First-principles data

[rev-vdW-DF2] AlN(10-10) with all Al on-top sites singly occupied by NH2 and all N on-top sites by H, band of the rock of CH3 bonded to N (mixed with the rock of CH3 bonded to C; the 2nd highest in wavenumber of 3 such; 5 modes per cell) at the reacting site after the step N-H* + Hf(NEtMe)4 → N-Hf(NEtMe)3* + HNEtMe, cell area 0.9 nm² (remark: not checked against measurements; the product may have lower forms): infrared intensity (per cell, field normal to the surface) = 6.6 km/mol
[rev-vdW-DF2] β-Si3N4(0001) with 6.0 NH2/nm² and 6.0 NH/nm², band of the Mo-N stretch of N bonded to Mo and Si (mixed with the twist of NH2 bonded to two Si; Si-N stretch of N bonded to Mo and Si; one mode per cell) at the reacting site before the step N-MoF5* + N2H4 → N-MoF4(NHNH2)* + HF (earlier: MoF6 binds at N-H and loses F as HF; one surface proton had also moved), cell area 1.5 nm² (remark: not checked against measurements): infrared intensity (per cell, field normal to the surface) = 210 km/mol
[r²SCAN+rVV10] α-cristobalite SiO2(101) with a single-silanol density of 4.9 nm⁻², band of the skeletal bend at C bonded to three C and N (mixed with the C-C stretch of CH3 bonded to C; rock of CH3 bonded to C; the highest in wavenumber of 3 such; 5 modes per cell) at the reacting site after the step O-H* + Mo(NtBu)2(NMe2)2 → O-Mo(NtBu)2(NMe2)* + HNMe2, cell area 1.6 nm² (remark: not checked against measurements; the product may have lower forms): infrared intensity (per cell, field normal to the surface) = 17 km/mol
[GGA-PBEsol] hydroxylated m-HfO2(-111) (2.3 terminal OH and 2.3 μ-OH per nm²), band of the C-F stretch of CF bonded to C and two F (mixed with the skeletal bend at C bonded to C and three F; one mode per cell) at the reacting site after the step OH* + CF3COOH → O2CCF3* + H2O, cell area 1.3 nm² (remark: not checked against measurements; the product may have lower forms): infrared intensity (per cell, field normal to the surface) = 100 km/mol
[GGA-PBEsol] Ge(100)-(2×1)-H phase with all dimers doubly occupied as H–Ge–Ge–H, band of the rock of CH3 bonded to C (the 2nd highest in wavenumber of 4 such; 3 modes per cell) at the reacting site after the step Ge-H* + Hf(NEtMe)4 → Ge-Hf(NEtMe)3* + HNEtMe, cell area 1.3 nm² (remark: not checked against measurements; the product may have lower forms; rough, from few k-points): infrared intensity (per cell, summed over both in-plane directions) = 100 km/mol
[r²SCAN+rVV10] hydroxylated m-ZrO2(-111) (4.5 μ-OH per nm²), band of the bend of OH bonded to two Zr (the 4th highest in wavenumber of 4 such; one mode per cell) at the reacting site after the step O-H* + MoO2Cl2 → O-MoO2Cl* + HCl, cell area 1.3 nm² (remark: not checked against measurements; the product may have lower forms): infrared intensity (per cell, field normal to the surface) = 18 km/mol
[r²SCAN+rVV10] Si(100)-(2×1), with one NH2 and one H on each dimer, and every NH2 on the same side of the row, band of the symmetric N-H stretch of NH2 bonded to Si (one mode per cell) at the reacting site after the step N-H* + SiMe3(NMe2) → N-SiMe3* + HNMe2, 1.2 nm² cell (remark: not checked against measurements; this method's intensities are noisy on Si and Ge, and weak ones by twofold or more; the product may have lower forms): infrared intensity (per cell, field normal to the surface) = 0.2 km/mol
[rev-vdW-DF2] amorphous Si2N2O with 1.7 NH2/nm², 3.4 OH/nm² and 3.4 NH/nm², band of the bend of OH bonded to Si (the highest in wavenumber of 3 such; 2 modes per cell), cell area 1.2 nm² (remark: not checked against measurements; one small patch, and a learned potential made the glass): infrared intensity (per cell, field normal to the surface) = 150 km/mol
[GGA-PBEsol] chlorinated α-Al2O3(0001), with 5.1 terminal Cl and 5.1 bridging OH per nm², band of the bend of OH bonded to three Al (the higher in wavenumber of 2 such; 7 modes per cell), cell area 1.4 nm² (remark: not checked against measurements): infrared intensity (per cell, field normal to the surface) = 130 km/mol